Calculated properties

r²SCAN with independent particles and HSE06's gap, where absorption reaches 1 per μm predicts that TlHg2GaSe4 in I222 (gap: HSE06, wavelength: 589, thickness: 500) (remark: by direct transitions alone, 0.73 eV above the indirect gap) has a photon energy at which the absorption coefficient reaches 1 μm⁻¹ of 2.53 eV.